## CHOH_ad → COH_ad + H_ad on Al-terminated γ-TiAl (110)
rev-vdW-DF2 results
remark: not checked against measurements
ΔE of reaction with adsorbates at infinite separation: -0.57 eV

## bare W(110), reaction SiH2(NEt2)2 → SiH(NEt2)2* + H* (SiH2(NEt2)2 = bis(diethylamino)silane) at a full inhibitor layer of butanethiol (bound by BuSH → C4H9* + S* + ½ H2; 2.7 per nm²), 1.48 nm² cell
r2SCAN+rVV10 results
remark: not checked against measurements; the inhibitors move aside, over an unknown barrier
final-state energy with products adsorbed, relative to reactants at infinite separation: -1.00 eV

## Br atom transfer from adsorbed SiBr2Cl to the Si-terminated NbSi2(10-12) surface, leaving SiBrCl*
optB88-vdW//rev-vdW-DF2 results
remark: not checked against measurements
ΔE of reaction with adsorbates at infinite separation: -0.34 eV

## CH2C(C)CH(ads) → CH2CC(ads) + CH(ads) on Ru(10-11)
r2SCAN+rVV10//rev-vdW-DF2 results
remark: not checked against measurements
ΔE of reaction with adsorbates at infinite separation: -0.95 eV

## C2H5* + O* → C2H4* + OH* on Cu(111)
optB88-vdW//rev-vdW-DF2 results
remark: not checked against measurements
ΔE of reaction with adsorbates at infinite separation: -0.46 eV

## amorphous Si3N4 with 4.3×10¹⁴ cm⁻² NH2 and 4.3×10¹⁴ cm⁻² NH, reaction benzaldehyde → C7H6O* (in which the surface's Si-N bond parts), lateral cell area: 1.16 nm²
optB88-vdW//r2SCAN+rVV10 results
remark: not checked against measurements; its edge-sharing tetrahedra may be unusually reactive; one patch of a glass that a learned potential made; the slab has a lower form
reaction energy to the adsorbed products relative to the separated reactants (annealed surface): -1.35 eV

## surface reaction SiH4_ads → SiH3_ads + H_ads on Mo(110) with 3.6 × 10¹⁴ cm⁻² of preadsorbed Br, simulation cell of 1.12 nm² in the surface plane
optB88-vdW//rev-vdW-DF2 results
remark: not checked against measurements; an adsorbed state may be short-lived; it may split as it lands
ΔE of reaction with adsorbates at infinite separation: -0.48 eV

## amorphous HfO2 surface with an OH density of 6.7 nm⁻², reaction [C2H3O2]* + Hf(MeCp)2Me2 → Me* + [C2H3O2]Hf(MeCp)2Me* (Hf(MeCp)2Me2 = dimethylbis(methylcyclopentadienyl)hafnium) at a full inhibitor layer of acetic acid (bound by AcOH + OH* → C2H3O2* + H2O; 6.7 per nm²), lateral cell area: 1.19 nm²
ωB97M-V//r2SCAN+rVV10 results
remark: not checked against measurements; one patch of a glass that a learned potential made; other bonds change too
final-state energy with products adsorbed, relative to reactants at infinite separation: 0.72 eV

## the reaction CH3OH* → CH3* + OH* on Al/Ir-terminated IrAl(110)
rev-vdW-DF2 results
remark: not checked against measurements
ΔE of reaction with adsorbates at infinite separation: -0.57 eV

## SiBrCl* → SiBr* + Cl* on the Si-terminated tetragonal MoSi2(112) surface
r2SCAN+rVV10//rev-vdW-DF2 results
remark: not checked against measurements; the surface itself rearranges
ΔE of reaction with adsorbates at infinite separation: -0.34 eV

## reaction (Cp)* → cyclo[CCHCHCHCH]* + H* on Al-terminated θ-CuAl2(001)
RPBE//rev-vdW-DF2 results
remark: not checked against measurements
ΔE of reaction with adsorbates at infinite separation: 0.08 eV

## Si(100)-(2×1), with one OH and one H on each dimer, and every OH on the same side of the row, reaction O-H* + MoO2Cl2 → O-MoOCl2(OH)*, 1.18 nm² cell
r2SCAN+rVV10 results
remark: not checked against measurements
final-state energy with products adsorbed, relative to reactants at infinite separation: -0.91 eV

## surface reaction Co(CH2CHCH2)(CO)(ads) → Co(CO)(ads) + CH2CHCH2(ads) on Co/Si-terminated CoSi(100) with preadsorbed Si at a coverage of 12.8 nm⁻², simulation cell of 1.17 nm² in the surface plane
optB88-vdW//rev-vdW-DF2 results
remark: this method puts whole depositions too far uphill; the surface itself rearranges
ΔE of reaction with adsorbates at infinite separation: -0.78 eV

## amorphous SiO2 surface with an OH density of 4.1 nm⁻², reaction O-H* + O-Co(C5H5)* → (O)2Co* + CpH (later ligand exchange; following O-H* + CoCp2 → O-Co(C5H5)* + CpH; the grafted Co is bonded to one O and one OH of the surface), 1.45 nm² slab cell
RPBE//r2SCAN+rVV10 results
remark: not checked against measurements; one patch of a glass that a learned potential made
reaction energy ΔE_r to the isolated products: 1.07 eV
energy of reaction to the adsorbed products (desorption not included): 0.76 eV
energy cost of desorbing the gaseous product from the surface: 0.30 eV

## the reaction W(OH)* → W* + OH* on Si-terminated tetragonal WSi2(112)
rev-vdW-DF2 results
remark: this method puts whole depositions too far uphill
ΔE of reaction with adsorbates at infinite separation: 0.59 eV

## Ta(CH3O)3(NH3)* → Ta(CH3OH)(CH3O)2(NH2)* on the N-terminated ε-TaN(10-11) surface
RPBE//rev-vdW-DF2 results
remark: this method puts whole depositions too far uphill
ΔE of reaction with adsorbates at infinite separation: 0.45 eV